Simulation summary

* Ti₃InB in Pm3̄m: r2SCAN bulk modulus 131 GPa
* Y3CBi in Pm-3m: r2SCAN bulk modulus 79 GPa
* GdSbTe₃ in R3m: r²SCAN+rVV10 bulk modulus 31 GPa
* NbRuB in Pmma: r2SCAN bulk modulus 288 GPa
* Ca2Rh3P in R-3m: r2SCAN bulk modulus 134 GPa
* MgHg₂Se₃ in Imm2: r2SCAN bulk modulus 49 GPa
* SrPd4P2 in P42/mnm: r2SCAN bulk modulus 123 GPa
* ScTi₃N₄ in R3̄m: PBEsol bulk modulus 278 GPa
* Li₃Sr₃Ni₄N₄ in Immm: LDA bulk modulus 85 GPa
* tetragonal yttrium digermanate: r2SCAN bulk modulus 147 GPa
* Sc₂Pd in Fd3̄m: r2SCAN bulk modulus 95 GPa
* ScPt2 in I41/amd: r2SCAN bulk modulus 188 GPa
* InGa7N8 in Cm: r2SCAN bulk modulus 187 GPa
* Ca₃SnF₂ in Cmcm: r2SCAN bulk modulus 45 GPa
* La₃YO₆ in R3̄: r2SCAN bulk modulus 125 GPa
* Y4NiS3 in Pm-3m: r2SCAN bulk modulus 91 GPa
* Nb4GaC3 in P63/mmc: r2SCAN bulk modulus 231 GPa
* Pb₂IClF₂ in P4/nmm: r²SCAN+rVV10 bulk modulus 35 GPa
* Sc₃Mg₂Pd₃ in P6₃/mcm: r2SCAN bulk modulus 84 GPa
* TmZnAsO in P4/nmm: r2SCAN bulk modulus 88 GPa
* Ni₃PtAl₄ in P4/mmm: r2SCAN bulk modulus 183 GPa
* KGe₂V₃O₉ in P6₃/mmc: r²SCAN+U bulk modulus 105 GPa
* ZnGeAsP in I2₁2₁2₁: r2SCAN bulk modulus 77 GPa
* dicalcium uranate (Ca₂UO₅) in P2₁/c: r2SCAN bulk modulus 99 GPa